Calculated properties

The O_i–H_i complex in bixbyite yttria (C1 geometry, q = -1) was studied in r²SCAN, where its H···A distance (A = nearest acceptor faced by the defect H, here O) equals 1.484 Å, its bond length r(O–H) in the defect centre equals 1.004 Å and its total spin magnetic moment equals 0 Bohr magnetons.